DFT results

Calculations on a 2D form of ReSTe (P-1, No. 2) (2 layers thick) with HSEsol yield an electron affinity χ of 3.9 eV.
Calculations on a neutral Ti vacancy (next to 1 Al, 12 Mn and 3 Ti) in Ti3Mn8Al (P3m1) (36-atom cell, from the pure elements) with MACE-MPA-0 (machine-learned potential) yield a defect formation enthalpy ΔHf of 3.9 eV.
With r²SCAN, we obtain for a neutral Ga-on-In antisite (site 2 of 3) in In2GaPAs2 (P1) (36-atom cell) an average outward breathing displacement of the defect's nearest neighbours of -0.145 Å and a maximum host-atom displacement Δr_max of 0.151 Å.
With PET-OMat-S (machine-learned potential), we obtain for Y7LuAsP3Te4 (C2/m) (far pair) (remark: doubtful: the cell, or its vacuum, may be too small for this result) a defect–defect interaction energy (negative if attractive) of 0.015 eV.
With r²SCAN, we obtain for neutral boron at an interstitial site in Pd3AuP8 (R-3, No. 148) (24 atoms/cell) an average DOS within approximately ±0.4 eV of the Fermi level of 0.336 states/eV per atom.
Calculations on neutral antisite indium on the gallium sublattice in Sc2InGaN4 (R3m, No. 160) (32 atoms/cell) with r²SCAN yield an average outward breathing displacement of the defect's nearest neighbours of 0.075 Å and a maximum host-atom displacement Δr_max of 0.082 Å.
With PBEsol, we obtain for La5NO2SeS3 (Cm, No. 8) an average volume per atom of 22 Å³/atom.
With LDA, we obtain for Sr3TaNbO8 (R3m) an E_f of -3.3 eV per atom.
Calculations on the (100) surface of Fe6Ga2Al (C2/m, No. 12) (d_slab = 3.9 Å) with r²SCAN (remark: doubtful: the cells may differ in a second way, such as a distortion that only some of them made, so their differences needn't come from the stated change) yield an average DOS within approximately ±0.2 eV of the Fermi level of 0.554 states/eV per atom and a spin polarisation in the vicinity of the Fermi level of -10.24 %.
Calculations on MnFe2MgN (P4/mmm, No. 123) with r2SCAN+rVV10 yield a magnetic moment per atom of 1.6 μB per atom.
Calculations on AgHgS (C2/m, No. 12) with GW (G0W0 from r2SCAN) yield a calculated energy band gap of 1.6 eV.
With r2SCAN+D3(BJ)-ATM, we obtain for the (110) surface of vacancy-ordered double perovskite Rb2PdBr6 (Fm-3m) (14.6 Å film) a γ_surf of 0.2 J/m^2.
With HSE06+D3, we obtain for Ga3TeSeS (Cm, No. 8) a calculated energy band gap of 1.8 eV.
With r²SCAN, we obtain for Zr3Pd3Zn2Al (Cm, No. 8) an average DOS within approximately ±0.4 eV of the Fermi level of 0.621 states/eV per atom.
With HSE06, we obtain for FeTa2O6 (C2/m, No. 12) a calculated energy gap between occupied and unoccupied states of 3.094 eV and a maximum local spin moment of 3.521 Bohr magnetons. As measured, FeTa2O6 (P42/mnm) has an ordered moment of 4.08 μB (for Fe).
Calculations on a manganese-on-ruthenium substitution (site 1 of 2) in Ru2CoNiAl4 (P4/mmm, No. 123) (substituted fraction x = 1/8) with r²SCAN yield an average DOS within approximately ±0.4 eV of the Fermi level of 0.275 states/eV per atom, a spin polarisation in the vicinity of the Fermi level of -10.83 %, a net spin magnetic moment per cell of 2.335 Bohr magnetons and a maximum local spin moment of 2.867 Bohr magnetons.